DFT results

Task: estimate the r2SCAN+rVV10 result for a Na(100) [Im-3m]/UO3(100) [Pm-3m] stack.
Answer: minimum atom–atom distance between film and substrate 2.19 angstrom and potential step due to the interface dipole -2.60 eV

Task: estimate the r2SCAN+rVV10 result for a ZrC(100) [Fm-3m]/Ag2GeO3(001) [P212121] stack.
Answer: minimum atom–atom distance between film and substrate 2.12 angstrom and potential step due to the interface dipole -1.67 eV

Task: estimate the r2SCAN+rVV10 result for a TaN(100) [Fm-3m]/Te(10-10) [P3121] stack, coincidence cell 2.
Answer: minimum atom–atom distance between film and substrate 2.88 angstrom and potential step due to the interface dipole -0.607 eV

Task: estimate the r2SCAN+rVV10 result for a Cr2AlC(0001) [P63/mmc]/InSe(0001) [P-6m2] stack.
Answer: minimum atom–atom distance between film and substrate 2.31 angstrom and potential step due to the interface dipole -0.326 eV

Q: What does r2SCAN+rVV10 give for P63/mmc AuSn(0001) on R-3m KLaO2(0001)?
A: The minimum atom–atom distance between film and substrate is 2.15 angstrom and the potential step due to the interface dipole is 3.37 eV.

Q: What does r2SCAN+rVV10 give for P63/mmc NbSe2(0001) on I222 Ag2BaSnS4(001)?
A: The minimum atom–atom distance between film and substrate is 2.86 angstrom and the potential step due to the interface dipole is 0.796 eV.

Q: What does r2SCAN+rVV10 give for I4/mmm HfH2(101) on P63/mmc LaSeF(10-10)?
A: The minimum atom–atom distance between film and substrate is 2.14 angstrom and the potential step due to the interface dipole is 0.404 eV.

Task: estimate the r2SCAN+rVV10 result for a C(110) [Fd-3m]/SiO2(01-11) [P3221] stack.
Answer: minimum atom–atom distance between film and substrate 1.40 angstrom

Task: estimate the r2SCAN+rVV10 result for an AuSn4(010) [Ccce]/HfO2(11-1) [P21/c] stack.
Answer: minimum atom–atom distance between film and substrate 2.14 angstrom and potential step due to the interface dipole 0.480 eV

Task: estimate the r2SCAN+rVV10 result for a ZnO(0001)A [P63mc]/WS2(0001) [P63/mmc] stack.
Answer: minimum atom–atom distance between film and substrate 2.59 angstrom and potential step due to the interface dipole 0.517 eV

Task: estimate the r2SCAN+rVV10 result for a RuSi(100) [P213]/InSb(100) [F-43m] stack, coincidence cell 2.
Answer: minimum atom–atom distance between film and substrate 2.62 angstrom and potential step due to the interface dipole -0.232 eV

Q: What does r2SCAN+rVV10 give for an Au(111) [Fm-3m]/PtS2(0001) [P-3m1] stack?
A: The minimum atom–atom distance between film and substrate is 2.46 angstrom and the potential step due to the interface dipole is -0.0263 eV.